Calculated properties

With r2SCAN+rVV10, we obtain for orthorhombic Na₂CdS₂ (Pnma, no. 62) an enthalpy of formation of -1.1 eV atom⁻¹.